Computed values

scalar-relativistic r²SCAN run on isolated Ge⁰–Sn⁰ atom pair, screened-to-unscreened ratio of the internuclear potential, for the lowest state found (remark: not checked against measurements) finished: screening function (0.7 Å apart) = 0.0232, screening function (0.8 Å apart) = 0.0163, screening function (0.9 Å apart) = 0.0112, screening function (1 Å apart) = 0.00757, screening function (1.1 Å apart) = 0.00515, screening function (1.2 Å apart) = 0.00353
scalar-relativistic r²SCAN run on isolated O⁰–Bi⁰ atom pair, screened-to-unscreened ratio of the internuclear potential, for the lowest state found (remark: not checked against measurements; lacks spin-orbit coupling, which matters here) finished: screening function (0.9 Å apart) = 0.0126, screening function (1 Å apart) = 0.00874, screening function (1.1 Å apart) = 0.00594, screening function (1.2 Å apart) = 0.00377, screening function (1.3 Å apart) = 0.00220, screening function (1.4 Å apart) = 0.00110